| Crystal | Symmetry | Method | Result |
|---|---|---|---|
| tetragonal BaPdAl | P4/nmm | r²SCAN+rVV10 | interband ε2 (0.5 eV) 55; interband ε2 (0.75 eV) 38; interband ε2 (1 eV) 22; interband ε2 (1.25 eV) 22; interband ε2 (1.5 eV) 20; interband ε2 (2 eV) 12 |
| monoclinic C14H15NO2S2 | P21 | r²SCAN+rVV10 | volume 10.1 Å³ per atom |